CuAu-I GaAlAs2, I incorporated on the As sublattice (I_As), alloy with ordered site occupancies by DD-RSH-CAM => distance between I and its nearest neighbor Al in the 0 charge state 2.73 Å, off-center distance of the I dopant, charge state 0 0.14 Å